{"compound": "zinc at the coincidence-lattice interface of rhodium (111) with the nitrogen-terminated (0001) face of WC-type TaN", "system": "energetically preferred site, 1.00 nm² of interface per solute atom, 16:13 surface cells matched at 13.9°, mismatch strain of 1.5% and 1.5% taken up by TaN", "method": "DFT-r2SCAN", "remark": "an idealized interface, with no sites tried inside the TaN", "nearest N neighbor distance of the Zn solute [Å]": 2.34, "nearest Rh neighbor distance of the Zn solute [Å]": 2.59, "QTAIM charge of the Zn solute [e]": 0.68, "Voronoi cell volume of the Zn solute [Å^3]": 13.1}